Within r2SCAN+rVV10, KCuTcCl6 (space group No. 163) is found to have an in-plane (ab) electron effective mass of 4.7 mₑ.